NbCoGe (niobium cobalt germanide) in Pnma, #62, with the lattice vectors of MnCoGe by N12 → near-Fermi-level density of states (DOS, window half-width ≈ 0.4 eV) 0.674 states/eV per atom